Calculated properties

Task: estimate the RPBE//rev-vdW-DF2 result for the reaction H2* + Cl* → HCl* + H* on Ni-terminated δ-Ni2Si(100) (axes b < a < c) precovered with 5.7 Cl per nm² (simulation cell of 1.05 nm² in the surface plane) (remark: the clean surface's value is doubtful).
Answer: change in apparent activation energy relative to the clean surface, both measured from the gas phase 0.51 eV

Task: estimate the PBEsol on r²SCAN geometries result for sodium impurity atoms dissolved in Al1 Os1 (Pm-3m) (element-rich limits at μ<sub>i</sub> = μ<sub>i</sub>(pure element) or where a vacancy formation energy reaches zero, other compounds neglected) (remark: the same calculation in r2SCAN missed its lab check; this route is in doubt).
Answer: equilibrium E<sub>a</sub> for Os-vacancy-assisted diffusion from the ground-state site, Os-rich 4.06 eV, equilibrium E<sub>a</sub> for Al-vacancy-assisted diffusion from the ground-state site, Os-rich 6.95 eV, equilibrium E<sub>a</sub> for Os-vacancy-assisted diffusion from the ground-state site, Al-rich 3.36 eV and equilibrium E<sub>a</sub> for Al-vacancy-assisted diffusion from the ground-state site, Al-rich 9.06 eV

Q: What does r²SCAN+rVV10 give for the band of the antisymmetric Si-C stretch of CH3 bonded to Si (mixed with the motion of the slab's own bonds; rock of CH3 bonded to Si; 2 modes per cell) at the reacting site before the step O-SiMe3* + HfCl4 → O-HfCl3* + SiMe3Cl (earlier: SiMe3(NMe2) binds at O-H and loses NMe2 as HNMe2) on α-cristobalite SiO2(101) with 4.9 single silanols per nm² (1.6 nm² cell) (remark: not checked against measurements; less sure, as it couples to atoms that were held)?
A: The IR intensity per cell with the field normal to the surface is 0.4 km/mol.

Q: What does GGA-PBEsol give for Cl randomly substituted for Al in Al3 Sc1 (Pm-3m) (16% of Al sites, equivalent to 12.0 per 100 total lattice sites) (remark: many defects may have changed form on relaxing)?
A: The root-mean-square displacement of atoms from their ideal lattice positions is 0.33 Å and the peak principal strain w.r.t. the perfect crystal of equal volume, any cell, error up to 2 percentage points is 1.1 %.

Task: estimate the PBE0-D3(BJ)/SMD//B3LYP-D4 with no outer waters and a literature proton hydration energy result for the acid dissociation [Ga(C<sub>10</sub>H<sub>13</sub>N<sub>2</sub>O<sub>8</sub>)(H<sub>2</sub>O)] ⇌ [Ga(C<sub>10</sub>H<sub>12</sub>N<sub>2</sub>O<sub>8</sub>)]⁻ + H<sub>2</sub>O + H⁺ in aqueous solution (ligand, in any protonation state: ethylenediaminetetraacetate) (remark: the same calculation in ωB97M-V/SMD missed its lab check; the method's mean absolute error on like measurements is 4.1 log units).
Answer: dissociation constant (pKa, 25 °C) -2.2

Q: What does ωB97M-V/SMD//B3LYP-D4 give for hydrolytic cleavage of the silicon–carbon bond in Si(OH)<sub>3</sub>-CH<sub>2</sub>Si(OH)<sub>3</sub> (a molecular model for SiC or SiCO) by H<sub>3</sub>O⁺ in aqueous acid (3 additional explicit water molecules, 1 M etchant, dissociative pathway) (remark: this method missed its lab check; probably too high, as the hydronium must stay beside the bond)?
A: The E<sub>elec</sub>(RC) rel. to isolated reactants is -52.2 kJ/mol, the ΔE<sub>elec</sub>(TS1), H transfer, referenced to separated reactants is 98.1 kJ/mol, the electronic energy of the first intermediate relative to the separated reactants (with the bond whole) is 59.3 kJ/mol, the electronic energy of the second transition state (Si–C bond breaking with hydrogen transfer) with respect to the isolated reactants is 96.6 kJ/mol, the electronic energy of the second intermediate relative to the separated reactants (with the bond broken and nothing in its place) is 87.4 kJ/mol and the electronic energy of the product complex relative to the isolated reactants is -126.7 kJ/mol.

Task: estimate the PBEsol on HSE06 geometries result for Os<sub>Zr</sub> in baddeleyite (ZrO<sub>2</sub>) (charge +3, spin 1/2, about C1 symmetry, nucleus: Os with 7 O at 1.82 to 2.20 Å, part of the defect and with the most spin) (remark: transition-metal guests' couplings missed their lab check; much of the isotropic part may be the PAW potential's error; the PAW potential made test molecules' isotropic parts too large; the orbital term is left out, and may be large; the isotropic part lacks core polarization).
Answer: A<sub>iso</sub>(¹⁸⁹Os) -177 MHz

Task: estimate the r²SCAN result for an SnS-type monolayer of PbSnSe2 (Sn and Se above, Pb and Se below) (in a form with no polar shift, on the polar form's lattice) (remark: not checked against measurements).
Answer: total-energy difference E − E(polar) 39.90 meV per 4-atom cell

Q: What does r²SCAN-D4//ωB97X-D3(BJ) give for the association complex formed by HfHCl<sub>3</sub> and BH<sub>3</sub> in the gas phase before they exchange ligands to yield HfH<sub>2</sub>Cl<sub>2</sub> and BH<sub>2</sub>Cl (singlet spin state) (remark: not checked against measurements)?
A: The enthalpy relative to the separated reactants at 298 K is -225.6 kJ/mol.

Q: What does ωB97M-V/SMD//B3LYP-D4 with 12 explicit outer waters plus a DLPNO-CCSD(T) correction found without them give for the reduction of [GeF(OH)<sub>3</sub>(H<sub>2</sub>O)] to [GeOF(OH)]²⁻ in aqueous solution, taking up 2 e⁻ and releasing 2 H<sub>2</sub>O (remark: the method's mean absolute error on like measurements is 0.08 V)?
A: The E° vs SHE is -0.84 V.

Q: What does ωB97M-V/SMD//B3LYP-D4 give for the intermediate in the aqueous cleavage of the Si-O bond of Si(OH)3-OGa(OH)2(H2O) (a cluster model of a silicate of Ga) by water (helped by H3PO4) (3 further explicit waters, etchant at 1 mol/L, associative path; at this point: adduct)?
A: The Si-O Wiberg bond order (bond to the leaving group) is 0.46, the charge of the central Si in Knizia's intrinsic atomic orbital scheme is 1.88 e and the intrinsic atomic orbital (IAO) charge of the departing oxygen is -0.82 e.

Task: estimate the LAK on r²SCAN geometries result for an In atom (bonded to 6 O; 2.80 Å from the defect) at interstitial H (charge +1; as a hydroxyl; nearest metals Ga at 2.5 Å, Ga at 2.6 Å, Ga at 2.6 Å, Zn at 2.7 Å and In at 2.8 Å) in amorphous In-Ga-Zn oxide (In:Ga:Zn = 2:3:1) (remark: such values missed their lab check, which had only other elements; a learned potential made the glass).
Answer: ¹¹⁵In quadrupolar coupling constant C_Q 249 MHz

Task: estimate the HSE06 ΔSCF on r²SCAN+rVV10 geometries result for an O atom (bonded to C, and to Zn of the surface; accepting an H bond from O) of intact adsorbed hexafluoroacetylacetone (enol) on fluorinated wurtzite ZnO(10-10) with 11.9 F per nm² (coverage = 0.75/nm2) (remark: not checked against measurements; the surface is metastable, as it has a lower form; at best metastable, as a reacted form is lower; a bond of the surface opens; less sure, as electrons probably drifted into a level that the hole pulls down).
Answer: core-level O 1s binding-energy shift relative to O bonded to C in gaseous Hhfac 0.61 eV

Task: estimate the r²SCAN result for a Si<sub>Ge</sub>-Si<sub>Ge</sub> pair in α-quartz GeO<sub>2</sub> (charge 0, C1 symmetry, local vibrational mode: the highest of 16) (remark: its lab check passed, but had no case like this).
Answer: harmonic vibrational frequency 1090 cm^-1, harmonic frequency with ³⁰Si replacing ²⁸Si at both Si sites of the defect 1084 cm^-1 and harmonic vibrational frequency with ¹⁸O substituted for ¹⁶O at an O site 1.62 Å from the defect Si atom 1047 cm^-1

Q: What does RPBE//rev-vdW-DF2 give for Si<sub>2</sub>H<sub>6</sub>* dissociation into SiH<sub>3</sub>SiH<sub>2</sub>* and H* on Si-terminated Mo<sub>3</sub>Si(110) with 17.7 preadsorbed F atoms per nm² (simulation cell of 1.35 nm² in the surface plane) (remark: the surface itself rearranges; the layer rearranges into a higher form than its reference, and a lower one may exist; it binds differently on the clean surface)?
A: The change in apparent activation energy relative to the clean surface, both measured from the gas phase is 4.10 eV.

Q: What does GGA-PBEsol give for Al substituting for Sc at the coincidence interface of Al3Sc(111) with Ru(0001) (one antisite atom per 0.87 nm², matched at 3:13 surface cells, rotated by 16.1°, Ru strained by 2.7% and 2.7%) (remark: the same calculation in r2SCAN missed its lab check; an idealized interface, with no sites tried inside the Ru; the conductor would break within itself first)?
A: The change in work of separation per antisite atom (Rice–Wang), antisite on the Ru fracture surface, negative for embrittlement is 0.58 eV.

Q: What does rev-vdW-DF2 give for the reaction Hf(cyclo[C(CH2)CHCHCHCH])(MeCp)* → Hf(MeCp)* + cyclo[C(CH2)CHCHCHCH]* on Hf/N-terminated HfN(100) (remark: this method puts whole depositions too far uphill; an adsorbate's ring lies on the surface, and has nearly left its metal)?
A: The reaction energy with each species adsorbed separately is 0.79 eV.

Q: What does r²SCAN give for an O atom (bonded to 3 In and 1 Ga; 2.78 Å from the defect) at an O vacancy (charge +2; the missing O was bonded to 2 In and 1 Ga; nearest metals Ga at 2.0 Å, In at 2.3 Å, In at 2.6 Å, Ga at 2.9 Å and Ga at 3.7 Å) in amorphous InGaO_x (In/Ga = 2/1) (remark: such values missed their lab check; a learned potential made the glass)?
A: The C_Q(¹⁷O) is -3.95 MHz and the electric-field-gradient (EFG) asymmetry η is 0.41.

Q: What does DFT-LDA give for perovskite-type BaZrO<sub>3</sub> co-doped on the Zr sublattice with 1 Y and 1 Ta per 8 formula units (lowest-energy configuration found, zero stress, space group P4/m, pseudocubic axes with a ≤ b ≤ c) (remark: the same calculation in r2SCAN+rVV10 missed its lab check)?
A: The soft-mode frequency along the a axis is 98 cm^-1, the frequency of the soft mode polarized along b is 98 cm^-1, the polar soft-mode frequency ω<sub>SM</sub> along c is 130 cm^-1, the soft-mode dielectric strength normalised to the sum over all polar phonons (E ∥ a) is 0.32, the relative weight of the soft mode in the phonon part of the permittivity (E ∥ b) is 0.32 and the soft-mode share of the c-axis lattice permittivity is 0.32.

Task: estimate the r²SCAN+rVV10 result for an isolated Nb adatom on O-covered Mo(110) (0.5 ML O in threefold hollows, 2×1 structure) (allowing chemical reaction with the surface) (remark: this method missed its lab check; it reacts with the surface, and a lower structure may well be missing).
Answer: adatom binding energy E<sub>b</sub>, free-atom reference (positive = bound) 5.49 eV

Q: What does r²SCAN-D4//ωB97X-D3(BJ) give for the gas-phase abstraction Pt(CH3)2(cod) + F → Pt(CH2)(CH3)(cod) + HF (cod: 1,5-cyclooctadiene) (remark: the same calculation in ωB97M-V missed its lab check on transition metals' reaction enthalpies)?
A: The enthalpy of reaction at 298 K is -171.5 kJ/mol.

Q: What does LAK on r²SCAN geometries give for an In atom (bonded to 5 O; to 6 O without the defect; 3.85 Å from the defect) at an O vacancy (charge +2; the missing O was bonded to 3 In and 1 Ga; nearest metals In at 2.3 Å, Ga at 2.4 Å, In at 2.6 Å, In at 2.8 Å and In at 3.8 Å) in amorphous InGaO_x (In/Ga = 1/1) (remark: such values missed their lab check, which had only other elements; a learned potential made the glass)?
A: The ¹¹⁵In quadrupolar coupling constant C_Q is 351 MHz.

Task: estimate the r²SCAN on HSE06 geometries result for Ni<sub>B</sub> in c-BN (charge +1, spin 1, about Cs symmetry, nucleus: N with 3 B at 1.55 to 1.56 Å and 1 Ni at 1.77 Å, 1.77 Å from the atom with the most spin).
Answer: e²Qq/h (¹⁴N) 2.53 MHz and site spin magnetisation (Voronoi-cell integration) 0.005 electrons

Task: estimate the r²SCAN on HSE06 geometries result for Ga on Al's site next to a vacancy of Al in theta-Al2O3 (C2/m) (charge -2, spin 1/2, on the Al site with 4 O at a mean 1.77 Å and the Al site with 4 O at a mean 1.77 Å, about C1 symmetry, nucleus: O with 2 Al at 1.89 to 1.90 Å, with the most spin) (remark: in a test radical the isotropic part was over 25% off the all-electron value).
Answer: isotropic hyperfine parameter a for ¹⁷O -102 MHz and electron–nuclear dipolar coupling constant T for ¹⁷O (A∥ = A<sub>iso</sub> + 2T) -129 MHz

Task: estimate the r²SCAN result for a Ga atom (bonded to 4 O; 2.93 Å from the defect) at an O vacancy (charge +2; the missing O was bonded to 3 Ga; nearest metals Ga at 2.2 Å, Ga at 2.6 Å, Ga at 2.9 Å, Ga at 3.1 Å and Ga at 3.1 Å) in amorphous InGaO_x (In/Ga = 1/5) (remark: such values missed their lab check; a learned potential made the glass; the sign means little, as η is near 1).
Answer: ⁷¹Ga QCC (C_Q) 12.4 MHz and electric-field-gradient (EFG) asymmetry η 0.99

Q: What does transition-state theory on RPBE//r²SCAN+rVV10 give for the reaction CH3* + H* → CH4(g) (recombinative desorption) at two neighbouring top atoms (Ga-CH3 and Ga-H) on otherwise H-covered Al<sub>0.5</sub>Ga<sub>0.5</sub>N(0001) surface (θ(H) = 3/4 of atop sites, 1.02 nm² surface cell) (remark: r2SCAN+rVV10 missed its lab check on barriers; one random arrangement of the alloy)?
A: The base-10 logarithm of the rate constant in s⁻¹ for crossing the activation barrier at 700 °C is 1.7, the base-10 logarithm of the rate constant in s⁻¹ for crossing the activation barrier at 900 °C is 3.7 and the base-10 logarithm of the rate constant in s⁻¹ for crossing the activation barrier at 1100 °C is 5.1.

Task: estimate the result of a mean-field microkinetic model on r²SCAN+rVV10//rev-vdW-DF2 (worse than guessing on published processes) for thermal ALD of CoSi2 on Si-terminated CoSi2(111) from Co2(CO)8, then SiH4 (doses: 10 Pa for 2 s then 100 Pa for 10 s, with 5 s purges) (remark: this model missed its lab check; growth from the precursor alone may be false; the model has no sink for the precursor's carbon, so any that stays limits growth; unlimited, CVD-like growth from an endless supply of gas, with solid C favoured; the amount may depend on the film's assumed reach).
Answer: net GPC (Co, 300 °C) 52 atoms/nm² and net GPC (Si, 300 °C) 100 atoms/nm²

Task: estimate the HSE result for the Te vacancy in sphalerite ZnTe (q = +2) (remark: a lower structure may have been missed; this charge state may not be the stable one).
Answer: distance of the 4 nearest-neighbour Zn atoms from the vacant lattice site 3.29 Å

Q: What does binary-encounter-Bethe (BEB) theory on G0W0 levels//ωB97X-D3(BJ) give for gaseous MgF2 (name: magnesium difluoride) (remark: this method missed its lab check)?
A: The total electron ionization (EI) cross-section maximum is 4.76 Å².

Q: What does transition-state theory on RPBE with r²SCAN+rVV10's prefactor give for a single Cu adatom on Al(111) with 0.25 ML Zr substituted into the top layer (remark: not checked against measurements; the adatom is metastable, as it's lower once it enters or rearranges the surface; the added element's arrangement is assumed)?
A: The adatom hop rate per path along the easy diffusion direction at 25 °C is 1.1e+11 s⁻¹.

Task: estimate the r²SCAN ΔSCF on r²SCAN+rVV10 geometries result for an O atom (bonded to H and C; accepting an H bond from O, donating an H bond to O) of intact adsorbed hexafluoroacetylacetone (enol) on hydroxylated monoclinic HfO2(001), with 7.6 bridging OH per nm² (coverage 0.95 per nm²) (remark: its lab check passed, but had no case like this; at best metastable, as a reacted form is lower).
Answer: E<sub>B</sub>(O 1s) (adsorbate-free surface E<sub>vac</sub> = 0, calibrated to one experimental line) 538.57 eV, O 1s chemical shift referenced to the substrate's own O 1s line 3.26 eV, O 1s XPS shift due to initial-state effects, measured from the substrate's own peak 1.70 eV and final-state (screening) contribution to the O 1s binding energy shift from the substrate line 1.56 eV

Task: estimate the r²SCAN+rVV10//rev-vdW-DF2 result for atomic Si adsorbed on Al/Cu-terminated η2-CuAl(001) (axes b < c < a) (remark: the same calculation in rev-vdW-DF2 missed its lab check).
Answer: formation energy ΔE<sub>f</sub> with respect to gaseous SiH<sub>4</sub> and H<sub>2</sub> -0.29 eV